Computed values

Formula	Space group	Functional	Result	experiment
tetragonal Ga3PtY	I4mm, #107	r²SCAN	average Bader volume of Y 16.4 Å^3; average Bader volume of Pt 26.0 Å^3; average Bader volume of Ga 17.1 Å^3	-
cubic SiO2 (silica)	I-43m, #217	r²SCAN	energy above the ground-state hull 16 meV atom⁻¹; crystal binding energy relative to isolated atoms 6.46 eV atom⁻¹; density ρ 1.77 g cm⁻³	SiO2 (phase not stated): cohesive energy 1864.9 kJ/mol (standard enthalpy of atomization); SiO2 (α tridymite, C2/c): density 2270 kg/m³
orthorhombic NdCoO3	Pnma	r²SCAN+U	energy separation between the two highest valence bands 0.00 eV	-
monoclinic NiSrGe	C2/m, #12	r²SCAN	stiffness coefficient c11 83.6 GPa; stiffness coefficient c12 21.5 GPa; stiffness coefficient c13 36.1 GPa; stiffness coefficient c22 169 GPa; stiffness coefficient c23 18.3 GPa; stiffness coefficient c33 71.8 GPa	-